Calculated properties

crystal & space group & case & theory & remark & result \\
\hline
wurtzite aluminum nitride & P63mc & V_{Al}-V_{N} complex, total magnetic moment 1 μB for q = +1 and 0 μB for q = 0, metastable configuration at q = 0 & HSE06 & - & transition level ε(1+/0) measured from the VBM 1.72 eV; transition level ε(1+/0) measured down from the CBM 3.88 eV \\
α-cristobalite SiO2(101) with 4.9 single silanols per nm² & - & band of the O-H stretch of weakly hydrogen-bonded OH bonded to Si (the higher in wavenumber of 2 such; 2 modes per cell) at the reacting site before the step O-H* + SiH3(NiPr2) → O-SiH3* + HNiPr2, 1.6 nm² cell & PBEsol & - & d_avg of the bonds involved in the stretching mode 0.979 Å \\
decomposition of H2O2* into OOH* and H* over Rh(111) with MeCp preadsorbed at 1.9 × 10¹⁴ cm⁻² & - & simulation cell of 1.57 nm² in the surface plane & harmonic transition-state theory on optB88-vdW//rev-vdW-DF2 & the same calculation in rev-vdW-DF2 missed its lab check on clean surfaces' barriers; an adsorbed state may be short-lived & log₁₀(k_−1/s⁻¹), reverse step, per site with θ = 1 for each reacting adsorbate, T = 300 °C 6.0 \\
perovskite-type PbTiO3 & - & film orientation: (110), biaxial strain: +2%, space group: P1, axes: pseudocubic with a ≤ b, single domain, temperature: 0 K, fixed strain & r2SCAN+rVV10 with PBEsol's Born charges and ε∞ & this method missed its lab check; the cell is polar, so this may be a frozen ferroelectric's response & secant permittivity along the film normal between ±1 MV/cm 73.5; induced polarization along the film normal at E = 1 MV/cm (stiffer bias polarity) 6.03 μC/cm²; energy-storage density W at 1 MV/cm normal to the film in the stiffer sense 2.91 J/cm³ \\
hydroxyl-covered monoclinic HfO2(-111) with OH densities of 2.3 nm⁻² (terminal) and 2.3 nm⁻² (bridging) & - & Si atom (in Br3Si; bonded to 3 Br, and to 2 O of the surface) of reacted SiBr4 (split into Br3Si (on Hf and O) and Br (on Hf)), at a coverage of 0.76/nm² & HSE06 ΔSCF on r2SCAN+rVV10 geometries & not checked against measurements; other products may be lower & shift in Si 2p3/2 core ionisation energy relative to silicon attached to 4 Br in SiBr4 gas -1.47 eV \\
amorphous Ga-Zn-O with Ga:Zn = 1:2 & - & O atom (bonded to 1 Ga and 3 Zn; 3.61 Å from the defect) at interstitial H (charge +1; as a hydroxyl; nearest metals Zn at 2.4 Å, Zn at 2.5 Å, Ga at 2.6 Å, Zn at 2.7 Å and Ga at 3.4 Å) & r2SCAN & such values missed their lab check; a learned potential made the glass; includes a lasting rearrangement of the glass; the sign means little, as η is near 1 & oxygen-17 quadrupolar coupling C_Q 2.44 MHz; η (EFG) 0.96 \\
amorphous InGaZnO4 & - & H atom (neighbours Zn at 1.71 Å (which has 3 O), Zn at 1.76 Å (3 O); nearest O at 2.82 and 2.90 Å) at an O vacancy holding one H (charge 0; as H on metal; the missing O was bonded to 1 Ga and 2 Zn; nearest metals Ga at 1.9 Å, Zn at 1.9 Å, Zn at 2.2 Å, Zn at 3.4 Å and Ga at 3.8 Å) & r2SCAN & a learned potential made the glass; it may ionize in a larger cell; this form is never the stable one in HSE06 & s-orbital spin population in the atom's PAW sphere 0.025 electrons \\
amorphous In-Zn-O with In:Zn = 1:5 & - & Zn atom (bonded to 4 O; 3.81 Å from the defect) at an O vacancy holding one H (charge -1; as H on metal; the missing O was bonded to 1 In and 3 Zn; nearest metals Zn at 1.6 Å, Zn at 1.9 Å, In at 2.1 Å, Zn at 2.5 Å and Zn at 3.1 Å) & HSE06 on r2SCAN geometries & such values missed their lab check; a learned potential made the glass; it may ionize in a larger cell; metals trap two of the electrons, and in HSE06 such forms are almost never as stable as charge +1 & ⁶⁷Zn quadrupolar coupling constant C_Q 27.2 MHz \\
perovskite BaTiO3 with 1 Y for Ti and 1 F for O in 8 formula units & - & lowest arrangement found, stress-free, space group P1, pseudocubic axes a ≤ b ≤ c, single domain at 0 K and fixed strain & r2SCAN+rVV10 with PBEsol's Born charges and ε∞ & this method missed its lab check; the cell is polar, so this may be a frozen ferroelectric's response & dielectric constant along a between fields of ±1 MV/cm 37.1; P_ind at 1 MV/cm along the more polarizable of +a and −a 3.58 μC/cm²; capacitive energy density at an a-axis electric field of 1 MV/cm with the softer polarity 1.90 J/cm³ \\
zinc-blende SiGe & F-43m & B on Ge's site next to interstitial F, an ordered alloy, charge -1, spin 1/2, about Cs symmetry, nucleus: F with 1 Si at 1.65 Å, part of the defect, 2.24 Å from the atom with the most spin & HSE06 & this charge is never the stable one; probably depends on the cell's size; in a test radical the isotropic part was over 25% off the all-electron value & isotropic part of the fluorine-19 hyperfine coupling 420 MHz; ¹⁹F dipolar hyperfine coupling T (A∥ = A_iso + 2T) 20.9 MHz \\
ligand substitution in aqueous medium according to [Cd(C2H4NO2)(H2O)4]⁺ + C2H4NO2⁻ → [Cd(C2H4NO2)2(H2O)2] + 2 H2O & - & ligand, in any protonation state: glycinate & LC-ωPBE-D3(BJ)/SMD//B3LYP-D4 with no outer waters & the same calculation in ωB97M-V/SMD missed its lab check; the method's mean absolute error on like measurements is 10.4 log units & log stability constant (log₁₀ K) at 25 °C 11.1 \\
pristine p(2×2)-reconstructed Ge(100) with buckled dimers & - & O atom (in MoO2; bonded to Mo) of the adsorbed product of the step MoO2Cl* → MoO2* + Cl* (earlier: MoO2Cl2 dissociates at its bond to Cl), at a coverage of 0.78/nm² & r2SCAN on r2SCAN+rVV10 geometries & the product may have lower forms & atoms-in-molecules (AIM) charge on O in the ground state -0.87 e \\
monoclinic gallium oxide & - & Be_{Ga}-Zr_{Ga} complex, ground-state configuration in each charge state & HSE06 & the supercell may bias an open shell's anisotropy; not checked against measurements & variation in defect formation energy with Fermi level at the top of the valence band, charge state +1, isotropic volume change of -1.5% 28 meV; variation in defect formation energy with Fermi level at the top of the valence band, charge state +1, isotropic volume change of +1.5% -32 meV; formation energy at -2% (001) biaxial strain relative to the unstrained crystal, charge state +1, Fermi level at the valence band maximum -3 meV; formation energy at +2% (001) biaxial strain relative to the unstrained crystal, charge state +1, Fermi level at the valence band maximum 81 meV; strain-induced shift in formation energy for charge state q = +1 with EF at the valence band maximum, uniaxial stress along [100], ε = -1% -2 meV; strain-induced shift in formation energy for charge state q = +1 with EF at the valence band maximum, uniaxial stress along [100], ε = +1% 4 meV \\
hydroxyl-covered anatase TiO2(001) with a terminal OH density of 4.7 × 10¹⁴ cm⁻² & - & I atom (in I3Ti; bonded to Ti; accepting an H bond from O; one of 3 alike) of the adsorbed product of the step O-H* + TiI4 → O-TiI3* + HI, at a coverage of 0.78/nm² & r2SCAN ΔSCF on r2SCAN+rVV10 geometries & its lab check passed, but had no case like this; the real surface's full reconstruction is left out; the product may have lower forms & I 3d5/2 binding energy (referenced to the vacuum level of the adsorbate-free surface, calibrated to one measured line) 624.37 eV \\
the reactant complex of the gas-phase protolysis VOCl3 + (CH3)2NNH2 → VO(CH3N(CH3)NH)Cl2 + HCl & - & singlet & ωB97X-D3(BJ) & - & S_rel (298 K, 1 bar, separated reactants as zero) -184.8 J/(mol K); net charge of the first reactant fragment from Hirshfeld population analysis -0.26 e \\
ordered Mg0.125Zn0.875Se & F-43m & Cu_{Mg}, ordered alloy & DD-RSH-CAM & - & nearest-neighbour distance dNN of Cu (neighbour: Se), charge 0 2.42 Å; off-center distance of the Cu dopant, charge state 0 0.01 Å; nearest-neighbour distance dNN of Cu (neighbour: Se), charge -1 2.43 Å; off-center distance of the Cu dopant, charge state -1 0.01 Å \\
reactant complex (RC) of the protolysis ZrCl2F2(g) + HF(g) → ZrClF3(g) + HCl(g) & - & total electron spin 0 & ωB97X-D3(BJ) & - & d(Zr–Cl) for the bond broken by the reaction 2.39 Å; Mayer bond order of the Zr–Cl bond broken in the reaction 0.91; d(H–F) for the bond broken by the reaction 0.94 Å; Mayer bond order of the H–F bond broken in the reaction 0.89; Zr–F distance (bond formed in the reaction) 2.47 Å; Mayer bond order (MBO) of the Zr–F bond created during the reaction 0.20 \\
bare Si(100), with buckled dimers (p(2×2)) & - & reaction SiH2I2 → SiH2I* + I* (dissociative adsorption), 1.18 nm² cell & r2SCAN+rVV10 & - & length of the new Si-Si bond in the product 2.33 Å; equilibrium length of the product's newly created I-Si bond 2.49 Å \\
(0001) surface of β-Si3N4 terminated by NH2 (6.0 nm⁻²) and NH (6.0 nm⁻²) & - & etch step (*N)2(*NH)Si(OCH3) + H2O(g) → (*N)2(*NH)Si(OH) + CH3OH(g) (H2O replacing OCH3), periodic slab with a lateral area of 1.50 nm² & rev-vdW-DF2//r2SCAN+rVV10 & not checked against measurements & adsorption energy E_ads before reaction (negative = exothermic) -0.48 eV; relative energy of the separated products (separated reactants = 0) -0.22 eV; reaction energy ΔEr (free reactants to adsorbed products, desorption excluded) -0.79 eV; desorption energy E_des of the volatile product 0.57 eV \\
a-In–Ga–Zn–O with cation ratio In:Ga:Zn = 2:3:1 & - & O atom (bonded to 2 In and 2 Ga; 2.44 Å from the defect) at an O vacancy holding one H (charge +1; as H on metal; the missing O was bonded to 2 In and 2 Ga; nearest metals Ga at 1.9 Å, Ga at 2.4 Å, In at 2.4 Å, In at 2.8 Å and In at 3.4 Å) & HSE06 on r2SCAN geometries & such values missed their lab check; a learned potential made the glass & oxygen-17 quadrupolar coupling C_Q 3.42 MHz \\
formation of RhH2(GeH3)(CO)3 from RhH(CO)3 and GeH4 by gas-phase oxidative addition & - & - & collision-limit rate theory on CCSD(T)//ωB97X-D3(BJ) & the same calculation in ωB97M-V missed its lab check on rates; no saddle was found, and the real rate may be far lower; may be far slower at low pressure & decadic logarithm of an upper limit on the reaction rate constant in cm³ per molecule per second at 100 °C in the high-pressure limit -9.5; decadic logarithm of an upper limit on the reaction rate constant in cm³ per molecule per second at 200 °C in the high-pressure limit -9.5; decadic logarithm of an upper limit on the reaction rate constant in cm³ per molecule per second at 300 °C in the high-pressure limit -9.4; decadic logarithm of an upper limit on the reaction rate constant in cm³ per molecule per second at 400 °C in the high-pressure limit -9.4 \\
vacancy-compensated Na-doped ZrO2 (monoclinic, P21/c) with 6.25% Na on cation sites and 4.69% vacancies on O sites & - & unstressed, disorder represented by a single Zr30Na2O61 quasirandom cell & HSE06 & not checked against measurements & shortest cell edge in the pseudocubic setting 5.159 Å; pseudocubic lattice parameter bpc, with apc ≤ bpc ≤ cpc 5.198 Å; long-axis lattice parameter of the pseudocubic cell 5.331 Å \\
SiH3Cl* → SiH3* + Cl* on Si-terminated CoSi2(111) with 9.9 Cl nm⁻² preadsorbed & - & simulation cell of 1.12 nm² in the surface plane & rev-vdW-DF2 & this method missed its lab check on clean surfaces' barriers; the layer has a lower arrangement that the search missed; the saddle has no imaginary mode on a rigid slab; the layer rearranges into a higher form than its reference, and a lower one may exist; may include a further rebuilding of the surface; DFT didn't follow the whole path; it binds differently on the clean surface & difference in gas-referenced transition-state energy between the covered and clean surfaces (covered − clean) 2.85 eV \\
Mo_4 on clean IrO2(110) & - & lowest-energy geometry found, no chemical reaction with the support & PBEsol & the same calculation in r2SCAN+rVV10 missed its lab check; may include a change of the surface itself; rests on an intact structure that is metastable against reacting with the surface; the thin slab distorts & Eb/n relative to isolated adatoms (positive = attractive) 0.61 eV; single-atom removal energy, referenced to an isolated adatom on the surface 0.80 eV; ΔE per atom relative to bulk metal 0.86 eV; average binding energy per atom of the supported cluster, free-atom reference (positive = bound) 6.26 eV; E_2 + E_2 − EN (adsorbed clusters, N the total number of atoms) -0.11 eV \\